DFT results

formula  symmetry  system  theory  result
Sr₂IrPtIn₄  Amm2  constrained to the Sr₂CoIrIn₄ lattice  r2SCAN meta-GGA  mean distance to the nearest neighbour 2.847 Å; mean distance from the Pt site to its 9 nearest neighbours 2.932 Å
Li₂TiF₆  P3̄1m  [0001], [11̄00] shear strain component = +2.25%  r2SCAN meta-GGA  mean distance to the nearest neighbour 1.901 Å; shortest distance from Li to its first shell of neighbours 1.978 Å; longest distance from Li to its first shell of neighbours 2.042 Å
Sc₂AlN₃  Immm  [001] axis strained by -1.5%, remaining dimensions unchanged  HSE06 hybrid DFT  mean distance to the nearest neighbour 2.115 Å; shortest distance from N to its first shell of neighbours 2.079 Å; longest distance from N to its first shell of neighbours 2.225 Å
TaSnSSe3  P3m1  +3% shear strain between [11-20] and [1-100]  r2SCAN+D3(BJ)  mean distance to the nearest neighbour 2.593 Å; shortest distance from Se to its first shell of neighbours 2.615 Å; longest distance from Se to its first shell of neighbours 2.675 Å
NiNb  P2₁/m  constrained to the NiHf lattice  DFT (PBEsol)  mean distance to the nearest neighbour 2.568 Å; mean distance from the Nb site to its 7 nearest neighbours 2.675 Å
Nb₃Au₂  I4/mmm  biaxially strained by +2.4% in the (001) plane, cell otherwise fixed  r2SCAN meta-GGA  mean distance to the nearest neighbour 2.892 Å; shortest distance from Nb to its first shell of neighbours 2.889 Å; longest distance from Nb to its first shell of neighbours 3.483 Å
MgLa₂SiO₆  R3̄  constrained to the MgY₂SiO₆ lattice  r2SCAN meta-GGA  mean distance to the nearest neighbour 1.931 Å; mean distance from the La site to its 3 nearest neighbours 2.512 Å
MgCeSn  I4/mmm  biaxially strained by +3% in the (100) plane, cell otherwise fixed  DFT (PBEsol)  mean distance to the nearest neighbour 3.167 Å; shortest distance from Sn to its first shell of neighbours 3.125 Å; longest distance from Sn to its first shell of neighbours 3.301 Å
Sr₃STe₂  P3̄m1  constrained to the Ba₃STe₂ lattice  r2SCAN meta-GGA  mean distance to the nearest neighbour 3.393 Å; mean distance from the Sr site to its 6 nearest neighbours 3.424 Å
Sc2PSe  P4/mmm  on the lattice of Sc2AsSe  r2SCAN meta-GGA  mean distance to the nearest neighbour 2.729 Å; mean distance from the P site to its 6 nearest neighbours 2.732 Å
In₂Ga₂TiN₅  R3m  constrained to the In₂Ga₂AlN₅ lattice  r2SCAN meta-GGA  mean distance to the nearest neighbour 1.970 Å; mean distance from the Ti site to its 4 nearest neighbours 1.995 Å
NiGe₂  Fm3̄m  constrained to the NiSi₂ lattice  r2SCAN meta-GGA  mean distance to the nearest neighbour 2.332 Å; mean distance from the Ge site to its 4 nearest neighbours 2.332 Å
LiLa₂CuO₂S₂  P4̄m2  biaxially strained by +1.6% in the (100) plane, cell otherwise fixed  r2SCAN meta-GGA  mean distance to the nearest neighbour 2.392 Å; shortest distance from O to its first shell of neighbours 2.364 Å; longest distance from O to its first shell of neighbours 2.386 Å
BN  Fmm2  biaxially strained by +2% in the (010) plane, cell otherwise fixed  r2SCAN+rVV10  mean distance to the nearest neighbour 1.473 Å; shortest distance from B to its first shell of neighbours 1.473 Å; longest distance from B to its first shell of neighbours 1.473 Å
B19 TiPd  Pmma  [001], [100] shear strain component = +2.25%  r2SCAN meta-GGA  mean distance to the nearest neighbour 2.710 Å; shortest distance from Ti to its first shell of neighbours 2.710 Å; longest distance from Ti to its first shell of neighbours 3.080 Å
ordered PbSbO₂Br₀.₅Cl₀.₅  Amm2  [001] axis strained by +1.6%, remaining dimensions unchanged  r2SCAN meta-GGA  mean distance to the nearest neighbour 2.412 Å; shortest distance from Cl to its first shell of neighbours 3.178 Å; longest distance from Cl to its first shell of neighbours 3.822 Å